First-principles data

We ran r²SCAN on MgCaPH in P4/nmm, #129 and found that its frequency of the lowest Γ-point optical mode (negative values denote imaginary frequencies) is 84.15 cm-1.

When Tl2YScTe3S in Pm, #6 is calculated with PET-MAD-S 1.6 (machine-learned potential), the frequency of the lowest Γ-point optical mode (negative values denote imaginary frequencies) is 28.86 cm-1.

When the Pd-Cu compound Pd4Cu3 in R3, #146 is calculated with SevenNet-0 (machine-learned potential), the frequency of the lowest Γ-point optical mode (negative values denote imaginary frequencies) is 81.41 cm-1.

We ran SevenNet-l3i5 (machine-learned potential) on SrSnP2O8 in P-3 and found that its frequency of the lowest Γ-point optical mode (negative values denote imaginary frequencies) is 38.89 cm-1.

When magnesium telluride (MgTe) in R-3m, #166 is calculated with rVV10, the frequency of the lowest Γ-point optical mode (negative values denote imaginary frequencies) is 58.91 cm-1.

We ran HSE on niobium ruthenium silicide (NbRuSi2) in P4/nmm, #129 and found that its frequency of the lowest Γ-point optical mode (negative values denote imaginary frequencies) is 119.3 cm-1.

We ran r²SCAN on magnesium beryllium phosphide (MgBe2P2) in P-3m1, #164 and found that its frequency of the lowest Γ-point optical mode (negative values denote imaginary frequencies) is 172.4 cm-1, its average lattice thermal conductivity at room temperature is 13.77 W/mK, its lattice thermal conductivity perpendicular to the c axis at room temperature is 15.05 W/mK, its c-axis lattice thermal conductivity at room temperature is 11.20 W/mK and its directionally averaged lattice thermal conductivity at room temperature without isotope scattering is 14.20 W/mK.

We ran GGA-PBEsol on ordered HfPtSTe2.5Se0.5 in Cm, #8 and found that its frequency of the lowest Γ-point optical mode (negative values denote imaginary frequencies) is 50.72 cm-1.

We ran GGA-PBEsol on HfK2Cl4Br2 in I4/m, #87 (on the lattice of Rb2HfCl4Br2) and found that its frequency of the lowest Γ-point optical mode (negative values denote imaginary frequencies) is 22.20 cm-1, its direction-averaged optical dielectric constant is 2.991, its orientationally averaged refractive index in the long-wavelength limit is 1.730 and its birefringence n_∥ − n_⊥ relative to the optic axis is 0.047.

When BiNbO4 in Cm is calculated with r²SCAN, the frequency of the lowest Γ-point optical mode (negative values denote imaginary frequencies) is 101.9 cm-1, the direction-averaged optical dielectric constant is 4.888 and the orientationally averaged refractive index in the long-wavelength limit is 2.211.

We ran HSE06+D3(BJ) on chalcostibite CuSbS2 in Pnma, #62 and found that its frequency of the lowest Γ-point optical mode (negative values denote imaginary frequencies) is 29.05 cm-1.

When ordered Hf1.5Ti0.5Rh in P4mm, #99 is calculated with GGA-PBEsol, the frequency of the lowest Γ-point optical mode (negative values denote imaginary frequencies) is 65.14 cm-1.

We ran GGA-PBEsol on the Cu-Pt compound CuPt4 in I4/m, #87 (+0.8% biaxial strain in the (001) plane) and found that its frequency of the lowest Γ-point optical mode (negative values denote imaginary frequencies) is 101.2 cm-1.

We ran PET-OMAD-S (machine-learned potential) on ordered Ga0.25Al0.75As0.25Sb0.75 in P3m1, #156 (+1.2% uniaxial strain along [0001]) and found that its frequency of the lowest Γ-point optical mode (negative values denote imaginary frequencies) is 42.28 cm-1.

We ran HSE on the Ca-Zn compound Ca4Zn in I4/m, #87 and found that its frequency of the lowest Γ-point optical mode (negative values denote imaginary frequencies) is 77.98 cm-1.

We ran r²SCAN on Ni2Co3Pd in P-6m2 (-1% biaxial strain in the (11-20) plane) and found that its frequency of the lowest Γ-point optical mode (negative values denote imaginary frequencies) is 65.92 cm-1.

When La3P2S in P-3m1, #164 is calculated with GGA-PBEsol, the frequency of the lowest Γ-point optical mode (negative values denote imaginary frequencies) is 85.12 cm-1, the phonon-limited basal-plane resistivity at room temperature is 20.33 μΩ-cm, the ρ_ph(300 K) along c is 23.36 μΩ-cm, the electron-phonon coupling parameter is 0.224 and the mean free path l_e of conduction electrons at room temperature is 11.62 nm.

When the Rh-Zn compound Rh5Zn in P4/mmm, #123 (+0.8% biaxial strain in the (001) plane) is calculated with SevenNet-0 (machine-learned potential), the frequency of the lowest Γ-point optical mode (negative values denote imaginary frequencies) is 61.79 cm-1.

We ran GGA-PBEsol on the Sc-Hf-Ir compound Sc2HfIr2 in P-3m1, #164 and found that its frequency of the lowest Γ-point optical mode (negative values denote imaginary frequencies) is 122.2 cm-1, its phonon-limited basal-plane resistivity at room temperature is 16.17 μΩ-cm, its ρ_ph(300 K) along c is 13.70 μΩ-cm, its electron-phonon coupling parameter is 0.267 and its mean free path l_e of conduction electrons at room temperature is 9.648 nm.

We ran HSE on ordered Ga0.25Al0.75As0.5P0.25Sb0.25 in Pm, #6 (+1% biaxial strain in the (001) plane) and found that its frequency of the lowest Γ-point optical mode (negative values denote imaginary frequencies) is 60.94 cm-1.

We ran GGA-PBEsol on ordered CsNaSe0.5Te0.5 in P4mm, #99 and found that its frequency of the lowest Γ-point optical mode (negative values denote imaginary frequencies) is 44.25 cm-1, its direction-averaged optical dielectric constant is 4.380, its average lattice thermal conductivity at room temperature is 0.820 W/mK, its lattice thermal conductivity perpendicular to the c axis at room temperature is 0.934 W/mK, its c-axis lattice thermal conductivity at room temperature is 0.591 W/mK and its directionally averaged lattice thermal conductivity at room temperature without isotope scattering is 0.821 W/mK.

When sodium tin arsenide (NaSnAs) in P3m1, #156 is calculated with GGA-PBEsol, the frequency of the lowest Γ-point optical mode (negative values denote imaginary frequencies) is 95.86 cm-1.

When ZrSe3 in P21/m (+2% uniaxial strain along [010], other dimensions held) is calculated with rVV10, the frequency of the lowest Γ-point optical mode (negative values denote imaginary frequencies) is 38.91 cm-1.

We ran PET-OMat-S (machine-learned potential) on titanium nitride (Ti2N) in R-3m, #166 (on the lattice of Mo2N) and found that its frequency of the lowest Γ-point optical mode (negative values denote imaginary frequencies) is 224.3 cm-1.